{"compound": "α-N₄Si₃", "system": "C substitutional on N, on the 2a site with 3 Si neighbours at a mean 1.73 Å, with the pure elements as reservoirs", "method": "rev-vdW-DF2 with HSE06 band edges", "remark": "not checked against measurements", "formation energy with Fermi level in mid gap [eV]": 2.90, "most stable charge with Fermi level in mid gap [e]": -1}